* TiMoN [Imma]: MACE-MPA-0 (machine-learned potential) incompressibility 224 GPa